Simulation summary

Crystal	Space group	System	Theory	Remark	Result
LuTiTaO6	P-31c	-	r2SCAN meta-GGA	-	average volume per atom 12.1 Å³/atom
Ti3Ni3PtAs4	Cm	-	HSE06 hybrid DFT	-	calculated Eg^dir 1.311 eV
Cd3SeTe2	I4/mmm	at 3 GPa	DFT-LDA	-	density of states N(E) averaged over approximately EF ± 0.2 eV 0.386 states/eV per atom
Pb3Hg2S3Te2	I-4m2	-	r2SCAN meta-GGA	-	E_f -0.27 eV/atom
Ti6PdSe2	P-62m	-	r2SCAN meta-GGA	-	density of states N(E) averaged over approximately EF ± 0.2 eV 0.520 states/eV per atom; GH 69.12 GPa; Hill Young's modulus EH 178.3 GPa; single-crystal elastic constant C11 237.9 GPa; single-crystal elastic constant C12 105.0 GPa; single-crystal elastic constant C13 94.52 GPa
Cs2CrClBr5	I4mm	spins ferromagnetic	r2SCAN meta-GGA	-	E_f -1.55 eV/atom
FePtNi4	Cmmm	+4.5% biaxial strain in the (100) plane	SevenNet-0 (machine-learned potential)	-	average volume per atom 12.0 Å³/atom
Li4NiN2	Immm	-	PET-OMat-S (machine-learned potential)	not the ground state; without LO-TO splitting	highest-frequency Γ mode without LO–TO splitting 739 cm-1